Formula; Space group; System; Functional; Remark; Result
clean C54-TiSi2(001); -; Si atom (bonded to H and 3 C) of intact adsorbed SiHMe3, coverage 0.64 × 10¹⁴ cm⁻²; r2SCAN on r2SCAN+rVV10 geometries; "the thin slab distorts; the surface is metastable, as it has a lower form; at best metastable, as a reacted form is lower"; "Bader charge on Si in the ground state 2.76 e; Si Bader charge (core-hole state, incl. hole charge) 1.75 e; adsorbate Bader electron gain in the core-hole state (overstates charge transfer) 0.38"
beta-Si3N4; P63/m; C on Si's site next to interstitial H, charge -3; r²SCAN; -; "Bader charge of one Si atom 3.1 Å from the defect center 3.06 e; Bader charge of one N atom 3.2 Å from the defect center -2.31 e; Bader charge of one Si atom 3.2 Å from the defect center 3.08 e; Bader charge of one Si atom 3.3 Å from the defect center 3.08 e; Bader charge of one N atom 3.4 Å from the defect center -2.32 e; average Bader charge of 2 N atoms 4.1 Å from the defect center -2.29 e"
H/Si(100)-(2×1) (1 ML, one H per dimer atom); -; "surface Si atom (bonded to 3 Si, and to Si of the adsorbate; level with the adsorbate-free surface's top heavy atom) beside the adsorbed product of the step Si-H* + Si(nPr)(OMe)3 → Si-Si(nPr)(OMe)2* + MeOH, coverage 0.85 × 10¹⁴ cm⁻²"; r2SCAN on r2SCAN+rVV10 geometries; the product may have lower forms; "Bader charge on Si in the ground state -0.02 e; Si Bader charge (core-hole state, incl. hole charge) -1.50 e"
quartz (SiO2); P3221; S–C defect pair (S_O–C_Si), charge 0, atom: Si with 3 O at 1.61 to 1.62 Å and 1 S at 2.09 Å, 2.1 Å from the defect; r²SCAN; -; "ground-state Bader charge of Si 3.11 e; shift in the QTAIM atomic charge of Si from its value in the defect-free crystal -0.12 e"